Computed values

| Formula | System | Theory | Remark | Result |
|---|---|---|---|---|
| α-cristobalite SiO2(101) with 4.9 single silanols per nm² | band of the rock of CH3 bonded to N (mixed with the antisymmetric N-C stretch of CH3 bonded to N; the 3rd highest in wavenumber of 3 such; 6 modes per cell) at the reacting site after the step La-O-H* + Hf(NMe2)4 → La-O-Hf(NMe2)3* + HNMe2 (earlier: LaCp3 binds at O-H and loses Cp as CpH, then H2O replaces the grafted group's Cp with OH, releasing CpH (twice)), 1.6 nm² cell | rev-vdW-DF2 | not checked against measurements; other bonds also changed, which the equation doesn't show; the product may have lower forms | absolute IR intensity A per cell (E-field perpendicular to the surface) 3.3 km/mol |
| clean Al(111) | band of the C-H stretch of CH bonded to two C (4 modes per cell) at the reacting site after the step RuCp2 → Ru(C5H5)* + C5H5*, lateral cell size 1.1 nm² | DFT-PBEsol | not checked against measurements; the product may have lower forms | absolute IR intensity A per cell (E-field perpendicular to the surface) 0.3 km/mol |
| clean Ir(111) | band of the antisymmetric C-H stretch of CH2 bonded to C and Ir (one mode per cell) at the reacting site before the step Et* + H* → C2H6 (earlier: C2H6 dissociates at a bond to H), lateral cell size 1.0 nm² | rev-vdW-DF2 | not checked against measurements | absolute IR intensity A per cell (E-field perpendicular to the surface) 0.1 km/mol |
| (110)-oriented silicon with hydrogen surface termination outside the reaction site | band of the Si-H stretch of SiH bonded to Ge and two Si (one mode per cell) at the reacting site after the step AsH3(g) → AsH2* + H* (at two bonded surface atoms (bare Ge and bare Ge)), lateral cell size 1.3 nm² | DFT-PBEsol | not checked against measurements; the product may have lower forms | absolute IR intensity A per cell (E-field perpendicular to the surface) 5.6 km/mol |
| bare β-Si3N4(0001) | band of the rock of CH3 bonded to two Si (mixed with the umbrella of CH3 bonded to two Si; one mode per cell) at the reacting site after the step SiMe3(NMe2) → SiMe3* + NMe2*, 1.5 nm² cell | r2SCAN+rVV10 | not checked against measurements; the product may have lower forms | absolute IR intensity A per cell (E-field perpendicular to the surface) 0.4 km/mol |
| dimerized Ge(100)-(2×1) slab with one Ge–SH and one Ge–H bond per dimer (all Ge–SH on the same side of the row) | band of the bend of GeH bonded to three Ge (2 modes per cell) at the reacting site after the step S-H* + MoO2Cl2 → S-MoO2Cl* + HCl, lateral cell size 1.3 nm² | rev-vdW-DF2 | not checked against measurements; the product may have lower forms | absolute IR intensity A per cell (E-field perpendicular to the surface) 0.2 km/mol |
| hydroxylated α-Al<sub>2</sub>O<sub>3</sub>(1-102) with terminal and bridging OH densities of 4.1 and 4.1 nm⁻² | band of the symmetric Si-C stretch of CH3 bonded to Si (one mode per cell) at the reacting site after the step O-H* + SiMe3(NMe2) → O-SiMe3* + HNMe2, lateral cell size 1.2 nm² | DFT-PBEsol | not checked against measurements; the product may have lower forms; rough, from few k-points | IR band intensity per simulation cell (sum over both field directions parallel to the surface) 38 km/mol |
| bare Mo(110) | band of the torsion of CH3 bonded to C (one mode per cell) at the reacting site after the step Ru(dmbd)(CO)3 → Ru(dmbd)(CO)2* + CO* (dmbd = 2,3-dimethylbutadiene), 1.1 nm² cell | rev-vdW-DF2 | not checked against measurements; the product may have lower forms | absolute IR intensity A per cell (E-field perpendicular to the surface) 0.0 km/mol |
| clean Ru(0001) | band of the rock of CH3 bonded to N (2 modes per cell) at the reacting site after the step NMe2* → NMe* + CH3* (earlier: NMe2 is adsorbed alone), lateral cell size 1.0 nm² | DFT-PBEsol | not checked against measurements; the product may have lower forms | absolute IR intensity A per cell (E-field perpendicular to the surface) 0.0 km/mol |
| amorphous InGaZnO<sub>4</sub> slab bearing 6.9 OH per square nanometer of surface | band of the O-H stretch of hydrogen-bonded OH bonded to two Zn (one mode per cell) at the reacting site before the step O-SiH2(NEt2)* + H2O → O-SiH2(OH)* + HNEt2 (earlier: SiH2(NEt2)2 binds at O-H and loses NEt2 as HNEt2), lateral cell size 1.2 nm² | r2SCAN+rVV10 | not checked against measurements; one small patch, and a learned potential made the glass | absolute IR intensity A per cell (E-field perpendicular to the surface) 18 km/mol |
| saturated GaN(10-10) with one Ga–NH<sub>2</sub> bond per topmost Ga and one N–H bond per topmost N | band of the symmetric N-H stretch of weakly hydrogen-bonded NH2 bonded to Ga (2 modes per cell) at the reacting site before the step N-H* + SiMe3(NMe2) → N-SiMe3* + HNMe2, lateral cell size 1.0 nm² | DFT-PBEsol | not checked against measurements | absolute IR intensity A per cell (E-field perpendicular to the surface) 0.0 km/mol |
| hydroxylated m-HfO<sub>2</sub>(-111) surface (OH coverage: 2.3 nm⁻² terminal, 2.3 nm⁻² bridging) | band of the Mo-Cl stretch of Cl bonded to Mo (mixed with the Hf-O stretch of O bonded to Hf and Mo; one mode per cell) at the reacting site before the step O-MoO2Cl* + H2O → O-MoO2(OH)* + HCl (earlier: MoO2Cl2 binds at O-H and loses Cl as HCl), lateral cell size 1.3 nm² | DFT-PBEsol | not checked against measurements | absolute IR intensity A per cell (E-field perpendicular to the surface) 0.1 km/mol |